4H-SiC (P63mc), Nb on Si's site, 4H polytype, charge 0, spin 1/2, on the quasi-cubic site of Si, about C1 symmetry, nucleus: Nb with 4 C at 2.02 to 2.12 Å, part of the defect and with the most spin by r2SCAN on HSE06 geometries (remark: transition-metal guests' couplings missed their lab check; not fully relaxed; the orbital term is left out, and may be large; in a test radical the isotropic part was over 25% off the all-electron value) => axial part (A∥ − A_iso)/2 of the niobium-93 hyperfine tensor -61.5 MHz